Calculated properties

reaction Mo(N(CH3)2)2(NH3)* → Mo(N(CH3)2)2(NH2)* + H* on Mo/N-terminated β-Mo2N(001) by harmonic transition-state theory on optB88-vdW//rev-vdW-DF2 (remark: the same calculation in rev-vdW-DF2 missed its lab check on barriers; the barrier may be too low, as DFT didn't follow the whole path) -> base-10 logarithm of the forward reaction rate constant in s⁻¹ at 200 °C 4.9, base-10 logarithm of the forward reaction rate constant in s⁻¹ at 300 °C 6.2, base-10 logarithm of the forward reaction rate constant in s⁻¹ at 400 °C 7.1, log10 of the reverse rate constant in s⁻¹ at 300 °C, per site at unit coverages 2.4
cyclo[CH2CH2CH2CH2CH2CH]* → cyclo[CH2CH2CH2CH2CHCH]* + H* on Ir(211) by harmonic transition-state theory on optB88-vdW//rev-vdW-DF2 (remark: the same calculation in rev-vdW-DF2 missed its lab check on barriers) -> base-10 logarithm of the forward reaction rate constant in s⁻¹ at 200 °C 10.3, base-10 logarithm of the forward reaction rate constant in s⁻¹ at 300 °C 10.8, base-10 logarithm of the forward reaction rate constant in s⁻¹ at 400 °C 11.2, log10 of the reverse rate constant in s⁻¹ at 300 °C, per site at unit coverages 4.1
conversion of surface-bound cyclo[CCH(O)CHCHCHCH] to cyclo[CCH(O)CCHCHCH] by O adatoms, with OH* as co-product, on Mo(111) by harmonic transition-state theory on r2SCAN+rVV10//rev-vdW-DF2 (remark: the same calculation in rev-vdW-DF2 missed its lab check on barriers) -> log10 of the site-normalized forward rate constant in s⁻¹ at unit coverages, 200 °C -3.1, log10 of the site-normalized forward rate constant in s⁻¹ at unit coverages, 300 °C -0.2, log10 of the site-normalized forward rate constant in s⁻¹ at unit coverages, 400 °C 1.9, log10 of the reverse rate constant in s⁻¹ at 300 °C, per site at unit coverages 3.4
splitting of RuH(PF3)3* into co-products RuH(PF3)2* and PF3* on the (0001) face of ruthenium by harmonic transition-state theory on r2SCAN+rVV10//rev-vdW-DF2 (remark: the same calculation in rev-vdW-DF2 missed its lab check on barriers; an earlier saddle may be higher) -> base-10 logarithm of the forward reaction rate constant in s⁻¹ at 200 °C 8.7, base-10 logarithm of the forward reaction rate constant in s⁻¹ at 300 °C 9.3, base-10 logarithm of the forward reaction rate constant in s⁻¹ at 400 °C 9.8
reaction Rh(hfac)(CO)2* → Rh(hfac)(CO)* + CO* on Rh(211), hfac: hexafluoroacetylacetonate by harmonic transition-state theory on RPBE//rev-vdW-DF2 -> base-10 logarithm of the forward reaction rate constant in s⁻¹ at 200 °C 7.7, base-10 logarithm of the forward reaction rate constant in s⁻¹ at 300 °C 8.5, base-10 logarithm of the forward reaction rate constant in s⁻¹ at 400 °C 9.1, log10 of the reverse rate constant in s⁻¹ at 300 °C, per site at unit coverages 2.7, log10 of the reaction probability per incident gas molecule at 300 °C 0.0
F atom transfer from adsorbed SiClF2 to the Si-terminated C54-TiSi2(111) surface, leaving SiClF* by harmonic transition-state theory on r2SCAN+rVV10//rev-vdW-DF2 (remark: the same calculation in rev-vdW-DF2 missed its lab check on barriers) -> base-10 logarithm of the forward reaction rate constant in s⁻¹ at 200 °C 7.1, base-10 logarithm of the forward reaction rate constant in s⁻¹ at 300 °C 8.1, base-10 logarithm of the forward reaction rate constant in s⁻¹ at 400 °C 8.8, log10 of the reverse rate constant in s⁻¹ at 300 °C, per site at unit coverages 11.8
*CH3C(O)NCH2 → *CH3C(O)NCH + *H over Cu(111) by harmonic transition-state theory on optB88-vdW//rev-vdW-DF2 (remark: the same calculation in rev-vdW-DF2 missed its lab check on barriers) -> base-10 logarithm of the forward reaction rate constant in s⁻¹ at 200 °C 0.3, base-10 logarithm of the forward reaction rate constant in s⁻¹ at 300 °C 2.6, base-10 logarithm of the forward reaction rate constant in s⁻¹ at 400 °C 4.2, log10 of the reverse rate constant in s⁻¹ at 300 °C, per site at unit coverages 8.5, log10 of the reaction probability per incident gas molecule at 300 °C -4.9
breakdown of CHCHCH already adsorbed on Al-terminated θ-CuAl2(001) into co-products C2H2* and CH* by harmonic transition-state theory on rev-vdW-DF2 (remark: this method missed its lab check on barriers; a much lower path may exist) -> base-10 logarithm of the forward reaction rate constant in s⁻¹ at 200 °C -3.3, base-10 logarithm of the forward reaction rate constant in s⁻¹ at 300 °C -0.5, base-10 logarithm of the forward reaction rate constant in s⁻¹ at 400 °C 1.5, log10 of the reverse rate constant in s⁻¹ at 300 °C, per site at unit coverages -0.4
Ti(CH3)Cl2* → Ti(CH3)Cl* + Cl* on the Al-terminated Al3Ti(110) surface by harmonic transition-state theory on RPBE//rev-vdW-DF2 (remark: no saddle was found on the path) -> base-10 logarithm of the forward reaction rate constant in s⁻¹ at 200 °C 10.4, base-10 logarithm of the forward reaction rate constant in s⁻¹ at 300 °C 11.1, base-10 logarithm of the forward reaction rate constant in s⁻¹ at 400 °C 11.6, log10 of the reverse rate constant in s⁻¹ at 300 °C, per site at unit coverages 12.9
elementary step Al(N(CH3)2)2Cl* → Al(N(CH3)2)Cl* + N(CH3)2* on the Al termination of γ-TiAl(110) by harmonic transition-state theory on r2SCAN+rVV10//rev-vdW-DF2 (remark: the same calculation in rev-vdW-DF2 missed its lab check on barriers; the slab's lower magnetic state isn't used) -> base-10 logarithm of the forward reaction rate constant in s⁻¹ at 200 °C 4.0, base-10 logarithm of the forward reaction rate constant in s⁻¹ at 300 °C 5.7, base-10 logarithm of the forward reaction rate constant in s⁻¹ at 400 °C 6.8, log10 of the reverse rate constant in s⁻¹ at 300 °C, per site at unit coverages 6.2, log10 of the reaction probability per incident gas molecule at 300 °C 0.0
reaction CCC* → C2* + C* on Si-terminated ZrSi2(021) (axes c < a < b) by harmonic transition-state theory on r2SCAN+rVV10//rev-vdW-DF2 (remark: the same calculation in rev-vdW-DF2 missed its lab check on barriers; the surface itself rearranges) -> base-10 logarithm of the forward reaction rate constant in s⁻¹ at 200 °C -2.3, base-10 logarithm of the forward reaction rate constant in s⁻¹ at 300 °C 0.4, base-10 logarithm of the forward reaction rate constant in s⁻¹ at 400 °C 2.3, log10 of the reverse rate constant in s⁻¹ at 300 °C, per site at unit coverages -1.9
the reaction Al(C2H5)2* → Al(C2H5)* + C2H5* on Al-terminated Al3Ta(110) by harmonic transition-state theory on RPBE//rev-vdW-DF2 (remark: no saddle was found on the path) -> base-10 logarithm of the forward reaction rate constant in s⁻¹ at 200 °C 11.7, base-10 logarithm of the forward reaction rate constant in s⁻¹ at 300 °C 12.0, base-10 logarithm of the forward reaction rate constant in s⁻¹ at 400 °C 12.2, log10 of the reverse rate constant in s⁻¹ at 300 °C, per site at unit coverages 12.9
the reaction Ni(CH3C(O)CHC(CH2)O)(acac)* → Ni(acac)* + CH3C(O)CHC(CH2)O* on Si-terminated NiSi2(111), acac: acetylacetonate by harmonic transition-state theory on r2SCAN+rVV10//rev-vdW-DF2 (remark: the same calculation in rev-vdW-DF2 missed its lab check on barriers; the barrier may be too low, as DFT didn't follow the whole path; the barrier may be far too high, as the path may not begin at the reactant's lowest pose) -> base-10 logarithm of the forward reaction rate constant in s⁻¹ at 200 °C 7.2, base-10 logarithm of the forward reaction rate constant in s⁻¹ at 300 °C 8.4, base-10 logarithm of the forward reaction rate constant in s⁻¹ at 400 °C 9.2, log10 of the reverse rate constant in s⁻¹ at 300 °C, per site at unit coverages 3.2
reaction NiCp2* → Ni(Cp)* + (Cp)* on Ni/Si-terminated NiSi(111) precovered with 1.9 (Cp) per nm², 1.54 nm² cell by harmonic transition-state theory on r2SCAN+rVV10//rev-vdW-DF2 (remark: the same calculation in rev-vdW-DF2 missed its lab check on clean surfaces' barriers; DFT didn't follow the whole path; may be too fast, as any rise to the separated fragments isn't counted) -> base-10 logarithm of the forward reaction rate constant in s⁻¹ at 200 °C 1.9, base-10 logarithm of the forward reaction rate constant in s⁻¹ at 300 °C 3.9, base-10 logarithm of the forward reaction rate constant in s⁻¹ at 400 °C 5.2
the reaction CH2OH* → HCHO* + H* on Mo/Si-terminated tetragonal MoSi2(110) by harmonic transition-state theory on rev-vdW-DF2 (remark: this method missed its lab check on barriers) -> base-10 logarithm of the forward reaction rate constant in s⁻¹ at 200 °C 7.7, base-10 logarithm of the forward reaction rate constant in s⁻¹ at 300 °C 8.6, base-10 logarithm of the forward reaction rate constant in s⁻¹ at 400 °C 9.3, log10 of the reverse rate constant in s⁻¹ at 300 °C, per site at unit coverages -0.1
reaction Ta(N(CH3)2)(NH2)* → Ta(N(CH3)2)* + NH2* on N-terminated ε-TaN(10-11) by harmonic transition-state theory on RPBE//rev-vdW-DF2 -> base-10 logarithm of the forward reaction rate constant in s⁻¹ at 200 °C 4.8, base-10 logarithm of the forward reaction rate constant in s⁻¹ at 300 °C 6.2, base-10 logarithm of the forward reaction rate constant in s⁻¹ at 400 °C 7.2, log10 of the reverse rate constant in s⁻¹ at 300 °C, per site at unit coverages 1.6
SiF2CH3(a) → CH3(a) + SiF2(a) at the Si-terminated Mo3Si(110) surface by harmonic transition-state theory on rev-vdW-DF2 (remark: this method missed its lab check on barriers) -> base-10 logarithm of the forward reaction rate constant in s⁻¹ at 200 °C 4.9, base-10 logarithm of the forward reaction rate constant in s⁻¹ at 300 °C 6.2, base-10 logarithm of the forward reaction rate constant in s⁻¹ at 400 °C 7.1, log10 of the reverse rate constant in s⁻¹ at 300 °C, per site at unit coverages 6.8
elementary step Ti(NH3)* → Ti(NH2)* + H* at the N/Ti-terminated (100) surface of TiN by harmonic transition-state theory on optB88-vdW//rev-vdW-DF2 (remark: the same calculation in rev-vdW-DF2 missed its lab check on barriers; the barrier may be too low, as DFT didn't follow the whole path) -> base-10 logarithm of the forward reaction rate constant in s⁻¹ at 200 °C 9.4, base-10 logarithm of the forward reaction rate constant in s⁻¹ at 300 °C 10.0, base-10 logarithm of the forward reaction rate constant in s⁻¹ at 400 °C 10.5, log10 of the reverse rate constant in s⁻¹ at 300 °C, per site at unit coverages 5.2
the reaction AlCpCl2* → AlCl2* + (Cp)* on Al/Sc-terminated Al3Sc(111) by harmonic transition-state theory on rev-vdW-DF2 (remark: this method missed its lab check on barriers; the surface itself rearranges; no saddle, as the path falls straight to the products) -> base-10 logarithm of the forward reaction rate constant in s⁻¹ at 200 °C 11.0, base-10 logarithm of the forward reaction rate constant in s⁻¹ at 300 °C 11.2, base-10 logarithm of the forward reaction rate constant in s⁻¹ at 400 °C 11.3, log10 of the reverse rate constant in s⁻¹ at 300 °C, per site at unit coverages 5.5, log10 of the reaction probability per incident gas molecule at 300 °C 0.0
elementary step CH3N(CH)CH3* → CH3N(C)CH3* + H* at the Al/Co-terminated (110) surface of CoAl by harmonic transition-state theory on r2SCAN+rVV10//rev-vdW-DF2 (remark: the same calculation in rev-vdW-DF2 missed its lab check on barriers; the saddle is mainly another motion than the bond's breaking; the slab's lower magnetic state isn't used) -> base-10 logarithm of the forward reaction rate constant in s⁻¹ at 200 °C 12.7, base-10 logarithm of the forward reaction rate constant in s⁻¹ at 300 °C 12.8, base-10 logarithm of the forward reaction rate constant in s⁻¹ at 400 °C 12.8, log10 of the reverse rate constant in s⁻¹ at 300 °C, per site at unit coverages -1.6
SiBr3N(CH3)2* → N(CH3)2* + SiBr3* on Si-terminated tetragonal WSi2(112) by harmonic transition-state theory on rev-vdW-DF2 (remark: this method missed its lab check on barriers; the saddle is mainly another motion than the bond's breaking; further bonds break past the saddle) -> base-10 logarithm of the forward reaction rate constant in s⁻¹ at 200 °C 5.4, base-10 logarithm of the forward reaction rate constant in s⁻¹ at 300 °C 6.7, base-10 logarithm of the forward reaction rate constant in s⁻¹ at 400 °C 7.7, log10 of the reverse rate constant in s⁻¹ at 300 °C, per site at unit coverages -4.4, log10 of the reaction probability per incident gas molecule at 300 °C -3.6
the reaction CH3C* → CH2C* + H* on Al-terminated RuAl(100) by harmonic transition-state theory on r2SCAN+rVV10//rev-vdW-DF2 (remark: the same calculation in rev-vdW-DF2 missed its lab check on barriers) -> base-10 logarithm of the forward reaction rate constant in s⁻¹ at 200 °C 5.7, base-10 logarithm of the forward reaction rate constant in s⁻¹ at 300 °C 6.9, base-10 logarithm of the forward reaction rate constant in s⁻¹ at 400 °C 7.8, log10 of the reverse rate constant in s⁻¹ at 300 °C, per site at unit coverages 8.1
SiClOC(CH3)(CHC(CH3)(O))* → acac* + SiCl* on the Si-terminated CoSi2(111) surface, acac: acetylacetonate by harmonic transition-state theory on r2SCAN+rVV10//rev-vdW-DF2 (remark: the same calculation in rev-vdW-DF2 missed its lab check on barriers) -> base-10 logarithm of the forward reaction rate constant in s⁻¹ at 200 °C -0.2, base-10 logarithm of the forward reaction rate constant in s⁻¹ at 300 °C 2.2, base-10 logarithm of the forward reaction rate constant in s⁻¹ at 400 °C 3.8, log10 of the reverse rate constant in s⁻¹ at 300 °C, per site at unit coverages 3.4